- interstitial hydrogen close to the interface of o-Hf0.5Zr0.5O2(100) with amorphous SiO2, site in a-SiO2 at 2.7 Å from interface no. 2, bound to 1 O in the +1 state and to 1 Si plus 1 Zr in the -1 state: HISS (remark: one site in one model; one charge is only metastable; the same calculation in HSE06 missed its lab check) thermodynamic transition level (+1/0) with respect to the valence band maximum of orthorhombic Hf0.5Zr0.5O2 7.20 eV